Computed values

## HfZr2Ru5B2 in P4/mbm
r²SCAN results
DOS at the Fermi level (SOC included): 0.54 per eV per atom
cohesive energy with SOC: 6.72 eV atom⁻¹